[AM05] Hf2NiAl3 (P63/mmc), neutral Ni vacancy, 36-atom cell, from the pure elements (remark: doubtful: it includes the strain energy of another functional's geometry): defect formation energy = 2.85 eV
[PET-OMat-S (machine-learned potential)] Cd3Zn3Se5Te (Cm), neutral Cd vacancy (site 2 of 3), 36-atom cell, from the pure elements: defect formation energy = 2.58 eV
[DFT (LDA)] YCu7O12 (No. 204), neutral vacancy on the O sublattice (VO), 40-atom supercell, referenced to the pure elements (remark: doubtful: it includes the strain energy of another functional's geometry): defect formation energy = 1.49 eV
[DFT-PBEsol] AgCuIn4 (No. 66), neutral In-on-Ag antisite defect (InAg), 36-atom supercell, referenced to the pure elements (remark: doubtful): defect formation energy = 0.73 eV
[DFT-PBEsol] Sc3Zr (No. 12), neutral interstitial N atom (N_{i}), supercell of 32 atoms, under scandium-rich conditions: defect formation energy = -3.77 eV
[PBEsol+D3(BJ)] Ba2CaMg3 (No. 123), neutral vacancy on the Ba sublattice (VBa), 24-atom supercell, referenced to the pure elements (remark: doubtful: it includes the strain energy of another functional's geometry): defect formation energy = 2.00 eV
[DFT-PBEsol] Hf5ZrN6 (Cm), neutral N vacancy (site 4 of 6), 36-atom cell, from the pure elements: defect formation energy = 3.60 eV
[DFT-PBEsol] CsRbAg2ZrTe4 (No. 3), neutral Ag-on-Zr antisite defect (AgZr), 36-atom supercell, referenced to the pure elements (remark: doubtful): defect formation energy = 4.43 eV
[OFR2] Hf6InN (No. 148), neutral vacancy on the N sublattice (VN), 32-atom supercell, referenced to the pure elements (remark: doubtful: it includes the strain energy of another functional's geometry): defect formation energy = 4.17 eV
[DFT-r2SCAN] Nb2MoVS8 (No. 25), neutral Mo-on-Nb antisite defect (Mo_{Nb}) (site 1 of 2), 24-atom supercell, referenced to the pure elements (remark: doubtful: it includes the strain energy of another functional's geometry): defect formation energy = 0.60 eV
[DFT-r2SCAN] CuZn2WO6 (No. 1), neutral vacancy on the O sublattice (VO) (site 1 of 6), 30-atom supercell, referenced to the pure elements: defect formation energy = 3.89 eV
[BLYP] TaVAl (No. 74), neutral vanadium-on-Ta antisite defect, 36-atom supercell, referenced to the pure elements (remark: doubtful: it includes the strain energy of another functional's geometry): defect formation energy = 0.48 eV
[r2SCAN+SOC] Hf3Zr2C3N2 (No. 1), neutral vacancy on the Hf sublattice (VHf) (site 3 of 3), 30-atom supercell, referenced to the pure elements (remark: doubtful: it includes the strain energy of another functional's geometry): defect formation energy = 8.05 eV
[optB88-vdW] TiSn3S8 (No. 166), neutral vacancy on the S sublattice (VS) (next to 2 Sn and 1 Ti), 24-atom supercell, referenced to the pure elements (remark: doubtful: it includes the strain energy of another functional's geometry): defect formation energy = 1.19 eV
[DFT-r2SCAN] Hf2ZrAgN (No. 123), neutral Hf-on-Zr antisite defect (HfZr), 30-atom supercell, referenced to the pure elements: defect formation energy = 0.11 eV
[DFT-PBEsol] LaTa2Ru3 (No. 123), neutral vacancy on the La sublattice (VLa), 24-atom supercell, referenced to the pure elements: defect formation energy = 2.30 eV